{"formula": "CoCuAl2", "sg": "P4/mmm", "xc": "DFT (LDA)", "density of states N(E) averaged over approximately E_F ± 0.2 eV [states/eV per atom]": 0.528, "average v_F [10⁵ m/s]": 4.275, "maximum local spin moment [μB]": 0.000}